{"compound": "TiAl", "space_group": "P4/mmm", "system": "Ar interstitial migration, at the highest saddle for diffusion in three dimensions, Ar next to 3 Ti and 3 Al, host Al displaced off the lattice sites", "method": "r2SCAN meta-GGA", "remark": "run without spin, though r2SCAN would give the crystal moments", "lower vibrational energy ħω of Ar perpendicular to the migration path (host atoms fixed) [meV]": 18, "higher Ar vibrational frequency ħω normal to the jump path in a rigid host lattice [meV]": 41}
{"compound": "Ni₂Al₃", "space_group": "P-3m1", "system": "bound Ar–vacancy pair, with the vacancy on the Ni site,, Ar next to 6 Al and 1 Ni, host Al displaced off the lattice sites", "method": "r2SCAN meta-GGA", "lowest of the three local vibrational mode energies of Ar (host atoms fixed) [meV]": 13, "second-lowest of the three local vibrational mode energies of Ar (host atoms fixed) [meV]": 19, "energy of the highest of the three local vibrational modes of Ar in a frozen host lattice [meV]": 27}